Simulation summary

Q: What does HSE06 on r²SCAN geometries give for a Ga atom (bonded to 4 O; 2.90 Å from the defect) at an O vacancy holding one H (charge +1; as H on metal; the missing O was bonded to 1 In and 2 Ga; nearest metals Ga at 1.9 Å, In at 2.2 Å, Ga at 2.3 Å, Ga at 3.1 Å and Ga at 3.7 Å) in amorphous In-Ga-O with In:Ga = 1:2 (remark: such values missed their lab check; a learned potential made the glass)?
A: The quadrupole coupling C_Q of ⁷¹Ga is -6.9 MHz.